When the reaction Ni(CH2CHCH2)(Cp)* → Ni(CH2CHCH)(Cp)* + H* on Ni-terminated δ-Ni2Si(100) (axes b < a < c) precovered with 3.8 Cl per nm² (1.05 nm² cell) is calculated with RPBE//rev-vdW-DF2 (remark: the layer rearranges into a higher form than its reference, and a lower one may exist; the barrier may be too high, as the path starts above the reactants' lowest state; the reactant is unbound in this method, so this means little), the transition-state energy relative to the adsorbed reactant is 0.23 eV. When the reaction HfH(cyclo[CCHCHCHCH])CpCl* → Hf(cyclo[CCHCHCHCH])CpCl* + H* on Hf/N-terminated HfN(100) is calculated with rev-vdW-DF2 (remark: this method missed its lab check), the transition-state energy relative to the adsorbed reactant is 0.78 eV. We ran RPBE//rev-vdW-DF2 on scission of surface-bound SiH(CH₃)₃ into surface-bound SiH(CH₃)₂ and CH₃ on Ir(111) predosed with Cl to 7.8 atoms/nm² (1.03 nm² cell) (remark: the saddle has no imaginary mode on a rigid slab; the layer rearranges into a higher form than its reference, and a lower one may exist; the search may have missed a lower arrangement of the layer; the saddle is mainly another motion than the bond's breaking; the reactant is unbound in this method, so this means little) and found that its transition-state energy relative to the adsorbed reactant is 3.88 eV. When the reaction Al(CH₃CH(CH₂)CH₃)Cl₂* → AlCl₂* + CH₃CH(CH₂)CH₃* on Al/Ru-terminated RuAl(110) is calculated with r2SCAN+rVV10//rev-vdW-DF2 (remark: the same calculation in rev-vdW-DF2 missed its lab check; the slab's lower magnetic state isn't used), the transition-state energy relative to the adsorbed reactant is 0.56 eV and the transition-state energy referenced to the vapor-phase reactant is -2.34 eV. When the loss of one H atom from adsorbed CH₃CH₂I to the Ru(0001) surface, leaving CH₂CH₂I* and H*, at a PF₃ precoverage of 2.9 per nm² (1.02 nm² cell) is calculated with RPBE//rev-vdW-DF2, the transition-state energy relative to the adsorbed reactant is 1.32 eV. When the decomposition of CH₂CHCCH* into CH₂CHCC* and H* over Si/Ti-terminated TiSi₂(131) in the C54 phase (lattice constants ordered a < b < c) is calculated with optB88-vdW//rev-vdW-DF2 (remark: the same calculation in rev-vdW-DF2 missed its lab check), the transition-state energy relative to the adsorbed reactant is 1.12 eV and the transition-state energy referenced to the vapor-phase reactant is -2.31 eV. We ran rev-vdW-DF2 on the loss of one H atom from adsorbed NH₃ to the Mo(321) surface, leaving NH₂* and H*, at a (CH₃)₃CN precoverage of 3.0 per nm² (1.67 nm² cell) (remark: this method missed its lab check on clean surfaces' barriers; the layer rearranges into a lower form than its reference; the layer has a lower arrangement that the search missed; counts from the reactant's rearranged layer; the top may be too high, as its layer is in a higher form than the reactant's; the search may have missed a lower arrangement of the layer) and found that its transition-state energy relative to the adsorbed reactant is 0.73 eV. We ran optB88-vdW//rev-vdW-DF2 on iodine loss from adsorbed SiBr₂I₂ (SiBr₂I₂* → SiBr₂I* + I*) on the Mo/Si-terminated (110) slab of tetragonal MoSi₂ (remark: the same calculation in rev-vdW-DF2 missed its lab check; the barrier may be too low, as DFT didn't follow the whole path) and found that its transition-state energy relative to the adsorbed reactant is 0.28 eV and its transition-state energy referenced to the vapor-phase reactant is -2.72 eV. We ran RPBE//rev-vdW-DF2 on scission of surface-bound RhCl(CO)₂ into surface-bound RhCl(CO) and CO on Rh(211) predosed with O to 7.5 atoms/nm² (1.07 nm² cell) (remark: the layer rearranges into a higher form than its reference, and a lower one may exist; the barrier may be too high, as the path starts above the reactants' lowest state) and found that its transition-state energy relative to the adsorbed reactant is 0.56 eV. When dissociation of adsorbed Si₃H₈ into SiH₃SiH₂SiH₂* and H* on Si-terminated CoSi₂(111) bearing 1.3 ⁱPr-amd per nm² (1.49 nm² cell, iPr-amd: N,N'-diisopropylacetamidinate) is calculated with r2SCAN+rVV10//rev-vdW-DF2 (remark: the same calculation in rev-vdW-DF2 missed its lab check on clean surfaces' barriers), the transition-state energy relative to the adsorbed reactant is 0.37 eV, the transition-state energy relative to the separately adsorbed products is 1.74 eV and the transition-state energy referenced to the vapor-phase reactant is -0.02 eV. We ran r2SCAN+rVV10//rev-vdW-DF2 on the reaction tmm* → CH2C(CH)CH2* + H* on Al-terminated NiAl(100) (tmm: trimethylenemethane) (remark: the same calculation in rev-vdW-DF2 missed its lab check) and found that its transition-state energy relative to the adsorbed reactant is 1.60 eV. When Si₃H₈(ads) → SiH₃SiHSiH₃(ads) + H(ads) on acac-precovered (1.9 nm⁻²) Ni/Si-terminated NiSi(111) (1.54 nm² cell, acac: acetylacetonate) is calculated with optB88-vdW//rev-vdW-DF2 (remark: the same calculation in rev-vdW-DF2 missed its lab check on clean surfaces' barriers; an adsorbed state may be short-lived), the transition-state energy relative to the adsorbed reactant is 0.07 eV. We ran optB88-vdW//rev-vdW-DF2 on the reaction C2H6* → C2H5* + H* on Al/Cu-terminated η2-CuAl(001) (axes b < c < a) (remark: the same calculation in rev-vdW-DF2 missed its lab check) and found that its transition-state energy relative to the adsorbed reactant is 1.36 eV and its transition-state energy referenced to the vapor-phase reactant is 1.08 eV. We ran r2SCAN+rVV10//rev-vdW-DF2 on the reaction dmap* → CH3CHCH2N(CH3)CH3* + O* on Al-terminated Ni2Al3(10-11) (dmap: 1-dimethylamino-2-propoxide) (remark: the same calculation in rev-vdW-DF2 missed its lab check) and found that its transition-state energy relative to the adsorbed reactant is 1.27 eV. When the elementary step SiH₃Cl* → SiH₂Cl* + H* on the Si termination of Mo₃Si(110) at 8.9 nm⁻² Cl precoverage (1.35 nm² cell) is calculated with r2SCAN+rVV10//rev-vdW-DF2 (remark: the same calculation in rev-vdW-DF2 missed its lab check on clean surfaces' barriers; the saddle has no imaginary mode on a rigid slab; the layer rearranges into a higher form than its reference, and a lower one may exist; DFT didn't follow the whole path), the transition-state energy relative to the adsorbed reactant is 1.23 eV, the transition-state energy relative to the separately adsorbed products is 0.56 eV and the transition-state energy referenced to the vapor-phase reactant is 0.90 eV. When the reaction cod* → cyclo[CH₂CH₂CHCHCH₂CHCHCH]* + H* on Pt(111) (cod: 1,5-cyclooctadiene) is calculated with r2SCAN+rVV10//rev-vdW-DF2 (remark: the same calculation in rev-vdW-DF2 missed its lab check), the transition-state energy relative to the adsorbed reactant is 0.72 eV and the transition-state energy referenced to the vapor-phase reactant is -2.02 eV. When the reaction Al(CH3)2Cl* → Al(CH3)Cl* + CH3* on Al/Sc-terminated Al3Sc(111) precovered with 7.7 Br per nm² (1.16 nm² cell) is calculated with optB88-vdW//rev-vdW-DF2 (remark: the same calculation in rev-vdW-DF2 missed its lab check on clean surfaces' barriers), the transition-state energy relative to the adsorbed reactant is 1.96 eV and the transition-state energy referenced to the vapor-phase reactant is 1.33 eV. We ran optB88-vdW//rev-vdW-DF2 on the elementary step Ta(CH₃)₃Cl₂* ⟶ Ta(CH₃)₂Cl₂* + CH₃* on TaSi₂(10-12) (Si termination) precovered with 3.9 N(CH₃)₂/nm² (1.53 nm² cell) (remark: the same calculation in rev-vdW-DF2 missed its lab check on clean surfaces' barriers; the layer rearranges into a higher form than its reference, and a lower one may exist; getting through the layer probably has a higher barrier) and found that its transition-state energy relative to the adsorbed reactant is 2.50 eV and its transition-state energy referenced to the vapor-phase reactant is 1.83 eV. We ran r2SCAN+rVV10//rev-vdW-DF2 on SiCl₄* → SiCl₃* + Cl* on the Si-terminated NiSi₂(111) surface with 1.7 PF₃/nm² preadsorbed (1.15 nm² cell) (remark: the same calculation in rev-vdW-DF2 missed its lab check on clean surfaces' barriers; only an estimate, as no saddle converged) and found that its transition-state energy relative to the adsorbed reactant is 0.63 eV and its ETS(covered) − ETS(clean), both relative to the gas phase is -0.20 eV. We ran RPBE//rev-vdW-DF2 on the reaction Si3H8* → SiH3SiHSiH3* + H* on Ru/Si-terminated CsCl-type RuSi(110) precovered with 3.1 PF3 per nm² (0.97 nm² cell) (remark: an adsorbate has partly split; it may split as it lands) and found that its transition-state energy relative to the adsorbed reactant is 0.48 eV. We ran RPBE//rev-vdW-DF2 on the reaction Hf(CH3O)(MeCp)2(CH3)* → Hf(cyclo[C(CH2)CHCHCHCH])(CH3O)(MeCp)(CH3)* + H* on Si-terminated HfSi(210) (axes b < c < a) (remark: the reactant is unbound in this method, so this means little) and found that its transition-state energy relative to the adsorbed reactant is 1.30 eV. When the reaction Pt(PF3)2* → Pt(PF3)* + PF3* on Si-terminated PtSi(011) (axes b < a < c) precovered with 10.1 Si per nm² (1.58 nm² cell) is calculated with RPBE//rev-vdW-DF2, the transition-state energy relative to the adsorbed reactant is 0.45 eV and the transition-state energy relative to the separately adsorbed products is 0.11 eV. We ran rev-vdW-DF2 on the reaction Cu(C2H5)* → Cu* + C2H5* on Al/Cu-terminated θ-CuAl2(101) (remark: this method missed its lab check) and found that its transition-state energy relative to the adsorbed reactant is 0.02 eV. When PFO* dissociation to PO* + F* at the (0001) surface of cobalt is calculated with optB88-vdW//rev-vdW-DF2 (remark: the same calculation in rev-vdW-DF2 missed its lab check), the transition-state energy relative to the adsorbed reactant is 0.74 eV.